Simulation summary

Nb2C (space group P-3m1, no. 164), (11-20) face, 4.7 Å thick layer; GGA-PBE; mean distance to the nearest neighbour 2.100 Å; distance between the film's outermost nuclei 2.975 Å; shortest distance between two atoms 2.068 Å
TiTaSi4 (space group Amm2, no. 38), (010) face, 5.3 Å thick layer; AM05; density of states within about 0.2 eV of the Fermi level 0.622 states/eV per atom
Ni3Al4 (space group C2/m, no. 12); AM05; density of states within about 0.2 eV of the Fermi level 0.507 states/eV per atom
HfZrCrN3 (space group I4mm, no. 107), (110) face, 6.7 Å thick layer; PET-OMat-S (machine-learned potential); surface energy 1.10 J/m2
InGa2Al3Te6, Cd(Ga) center in a sheet, 1 out of 6; GGA-PBE (remark: doubtful); work function 4.86 eV
beta-Si3N4 (space group P63/m), (0001) surface, 5.9 Å film; optB88-vdW; ionization energy 6.39 eV
B2NP (space group R3m, no. 160), (11-20) face, 8.7 Å thick layer; HSE; computed smallest direct gap 1.942 eV
In4Se3S (space group C2/m), sheet, 1 layer; MACE-MPA-0+D3(BJ) (machine-learned potential); energy of formation -0.46 eV/atom